Calculated properties

r2SCAN run on Ti4IrZn (C2/m), 193Ir Mössbauer spectrum finished: isomer shift against Ir metal (Ir) = 1.85 mm/s